1. chalcopyrite LiGaTe2, (110) facet: r²SCAN ionization potential 5.83 eV